{"compound": "hexagonal FeCo6Ge", "space_group": "#187", "method": "HSE", "remark": "doubtful: the run may have ended in a false, metastable or unconverged electronic or spin state", "D(E) averaged from about 0.2 eV below to about 0.2 eV above EF [states/eV per atom]": 0.293, "spin polarization near the Fermi level [%]": -19.05, "maximum atom-resolved spin moment [Bohr magnetons]": 3.193}
{"compound": "hexagonal Nb4Ga3", "space_group": "#191", "system": "-0.5% axial strain in the [1-100] direction", "method": "SG4", "D(E) averaged from about 0.2 eV below to about 0.2 eV above EF [states/eV per atom]": 0.839, "energy difference ΔE with respect to the unstrained lattice [meV per atom]": 0.355, "uniaxial stress σ (positive in tension) [GPa]": -1.054}
{"compound": "Nb2Co3Sn2", "space_group": "R3m", "method": "BEEF-vdW", "D(E) averaged from about 0.2 eV below to about 0.2 eV above EF [states/eV per atom]": 0.981, "spin polarization near the Fermi level [%]": -41.64, "maximum atom-resolved spin moment [Bohr magnetons]": 1.155}
{"compound": "Mn3Sn", "space_group": "Fm-3m", "system": "-4.5% uniaxial strain along [001], other dimensions held", "method": "rVV10", "remark": "not the ground state; doubtful", "D(E) averaged from about 0.2 eV below to about 0.2 eV above EF [states/eV per atom]": 0.715, "mean Fermi velocity ⟨vF⟩ [10⁵ m/s]": 1.834, "spin polarization near the Fermi level [%]": 93.45, "maximum atom-resolved spin moment [Bohr magnetons]": 2.836, "MAE per atom (> 0 for easy axis) [meV per atom]": -0.025, "Ku [MJ/m³]": -0.308, "expt.": "unstrained Mn3Sn (phase not stated): ordered moment 3 μB (for Mn, approximate, non-collinear 120 degree order)"}
{"compound": "rhombohedral Y4P3", "space_group": "#166", "system": "at 4 GPa", "method": "GGA-PBEsol", "D(E) averaged from about 0.2 eV below to about 0.2 eV above EF [states/eV per atom]": 0.285}
{"compound": "tetragonal Ta5Cr4", "space_group": "#139", "system": "in the Ta5W4 lattice", "method": "r²SCAN", "D(E) averaged from about 0.2 eV below to about 0.2 eV above EF [states/eV per atom]": 0.996}
{"compound": "TiZr2Rh4Zn", "space_group": "R-3m", "method": "GGA-PBEsol", "D(E) averaged from about 0.2 eV below to about 0.2 eV above EF [states/eV per atom]": 0.944}
{"compound": "ε-Fe2N-type ditungsten carbide", "system": "-0.8% axial strain in the [0001] direction", "method": "TASK", "D(E) averaged from about 0.2 eV below to about 0.2 eV above EF [states/eV per atom]": 0.521}
{"compound": "tetragonal Al4Co5", "space_group": "#139", "system": "in the Fe4Co5 lattice", "method": "r²SCAN", "D(E) averaged from about 0.2 eV below to about 0.2 eV above EF [states/eV per atom]": 0.502, "Hill-averaged shear modulus GH [GPa]": 108.3, "isotropic Young's modulus in the Voigt–Reuss–Hill (VRH) scheme [GPa]": 274.3, "single-crystal elastic constant C11 [GPa]": 275.2, "single-crystal elastic constant C12 [GPa]": 174.1, "single-crystal elastic constant C13 [GPa]": 150.5}
{"compound": "tetragonal Sc5PtAg4", "space_group": "#123", "method": "optB86b-vdW", "remark": "doubtful", "D(E) averaged from about 0.2 eV below to about 0.2 eV above EF [states/eV per atom]": 0.867}
{"compound": "rhombohedral YNiAl4Si2", "space_group": "#166", "method": "HSE", "D(E) averaged from about 0.2 eV below to about 0.2 eV above EF [states/eV per atom]": 0.172}
{"compound": "trigonal Cu2Al3", "space_group": "#164", "system": "+2.4% axial strain in the [1-100] direction", "method": "HSE", "D(E) averaged from about 0.2 eV below to about 0.2 eV above EF [states/eV per atom]": 0.198}
{"compound": "TaWSi2C4", "space_group": "P3m1", "method": "WC", "D(E) averaged from about 0.2 eV below to about 0.2 eV above EF [states/eV per atom]": 0.313}
{"compound": "orthorhombic Fe5PtPdNi3", "space_group": "#38", "method": "WC", "D(E) averaged from about 0.2 eV below to about 0.2 eV above EF [states/eV per atom]": 0.589, "spin polarization near the Fermi level [%]": -48.30, "maximum atom-resolved spin moment [Bohr magnetons]": 2.775}
{"compound": "B11 TiAu", "space_group": "#129", "method": "LDA", "D(E) averaged from about 0.2 eV below to about 0.2 eV above EF [states/eV per atom]": 0.500, "mean Fermi velocity ⟨vF⟩ [10⁵ m/s]": 4.085}
{"compound": "Sr4AuAg3", "space_group": "Pmm2", "system": "on the lattice of Sr4AuZn3", "method": "vdW-DF2", "D(E) averaged from about 0.2 eV below to about 0.2 eV above EF [states/eV per atom]": 0.617}
{"compound": "tetragonal MnCo2Ga3", "space_group": "#123", "method": "LDA", "D(E) averaged from about 0.2 eV below to about 0.2 eV above EF [states/eV per atom]": 0.452, "spin polarization near the Fermi level [%]": -16.26, "maximum atom-resolved spin moment [Bohr magnetons]": 2.932}
{"compound": "orthorhombic HfZr2N", "space_group": "#65", "method": "HSE", "D(E) averaged from about 0.2 eV below to about 0.2 eV above EF [states/eV per atom]": 0.366, "mean Fermi velocity ⟨vF⟩ [10⁵ m/s]": 5.494}
{"compound": "rhombohedral Ba2PtCu", "space_group": "#160", "system": "ε_biax = -0.75% in the (0001) plane", "method": "LDA", "D(E) averaged from about 0.2 eV below to about 0.2 eV above EF [states/eV per atom]": 0.960, "mean Fermi velocity ⟨vF⟩ [10⁵ m/s]": 2.836, "energy difference ΔE with respect to the unstrained lattice [meV per atom]": 1.014, "avg. in-plane stress (+ = tension) [GPa]": -0.621}
{"compound": "Ta3V4", "space_group": "I4/mmm", "method": "r2SCAN+SOC", "D(E) averaged from about 0.2 eV below to about 0.2 eV above EF [states/eV per atom]": 1.553}
{"compound": "hexagonal lanthanum aluminum germanide", "space_group": "#187", "method": "WC", "D(E) averaged from about 0.2 eV below to about 0.2 eV above EF [states/eV per atom]": 0.194, "mean Fermi velocity ⟨vF⟩ [10⁵ m/s]": 3.443}
{"compound": "tetragonal NiRh3Co4", "space_group": "#99", "system": "-2.25% strain along the [110] axis, no transverse cell relaxation", "method": "GAM", "D(E) averaged from about 0.2 eV below to about 0.2 eV above EF [states/eV per atom]": 1.229, "spin polarization near the Fermi level [%]": -38.90, "maximum atom-resolved spin moment [Bohr magnetons]": 1.893}
{"compound": "monoclinic Ta2IrAl5", "space_group": "#12", "system": "+3.6% strain along the [010] axis, no transverse cell relaxation", "method": "r2SCAN+SOC", "D(E) averaged from about 0.2 eV below to about 0.2 eV above EF [states/eV per atom]": 0.504}
{"compound": "Rh5MgAl4", "space_group": "P4/mmm", "method": "HSE", "D(E) averaged from about 0.2 eV below to about 0.2 eV above EF [states/eV per atom]": 0.126}
{"compound": "cubic Ca6Cd2N", "space_group": "#225", "system": "ε_biax = +0.5% in the (111) plane", "method": "HSE", "D(E) averaged from about 0.2 eV below to about 0.2 eV above EF [states/eV per atom]": 0.577, "energy difference ΔE with respect to the unstrained lattice [meV per atom]": 0.319, "avg. in-plane stress (+ = tension) [GPa]": 0.351}
{"compound": "hexagonal LiZnGe", "space_group": "#194", "method": "r²SCAN", "D(E) averaged from about 0.2 eV below to about 0.2 eV above EF [states/eV per atom]": 0.212, "Hill-averaged shear modulus GH [GPa]": 29.65, "isotropic Young's modulus in the Voigt–Reuss–Hill (VRH) scheme [GPa]": 75.71, "single-crystal elastic constant C11 [GPa]": 159.1, "single-crystal elastic constant C12 [GPa]": 41.74, "single-crystal elastic constant C13 [GPa]": 18.28}
{"compound": "cubic chromium", "space_group": "#229", "method": "BLYP", "D(E) averaged from about 0.2 eV below to about 0.2 eV above EF [states/eV per atom]": 0.745, "mean Fermi velocity ⟨vF⟩ [10⁵ m/s]": 5.121}
{"compound": "RuCrCoGa", "space_group": "F-43m", "method": "r²SCAN", "remark": "doubtful", "D(E) averaged from about 0.2 eV below to about 0.2 eV above EF [states/eV per atom]": 0.268, "mean Fermi velocity ⟨vF⟩ [10⁵ m/s]": 2.393, "spin polarization near the Fermi level [%]": 44.12, "maximum atom-resolved spin moment [Bohr magnetons]": 1.931}
{"compound": "α-uranium disilicide", "method": "TM", "D(E) averaged from about 0.2 eV below to about 0.2 eV above EF [states/eV per atom]": 1.580}
{"compound": "hexagonal ZrPtAl", "space_group": "#189", "system": "-3% axial strain in the [1-100] direction", "method": "LDA", "remark": "doubtful: the average over energy may be far from the value at the Fermi level itself, and can even change the other way", "D(E) averaged from about 0.2 eV below to about 0.2 eV above EF [states/eV per atom]": 0.695}
{"compound": "orthorhombic TaNbPt8", "space_group": "#65", "method": "GGA-PBEsol", "remark": "doubtful: the average over energy may be far from the value at the Fermi level itself, and can even change the other way", "D(E) averaged from about 0.2 eV below to about 0.2 eV above EF [states/eV per atom]": 1.181}
{"compound": "Ba2SrRuO6", "space_group": "R-3", "method": "PBEsol+SOC", "D(E) averaged from about 0.2 eV below to about 0.2 eV above EF [states/eV per atom]": 0.553, "maximum atom-resolved spin moment [Bohr magnetons]": 1.217, "max. abs. orbital moment on a single atom [Bohr magnetons]": 0.083}